DFT results

## Sc3Ru2Au [P4/mmm], neutral interstitial C atom (C(i)), 24-atom simulation cell
r2SCAN+SOC results
density of electronic states g(E) within roughly 0.4 eV on either side of the Fermi level: 0.400 states/eV per atom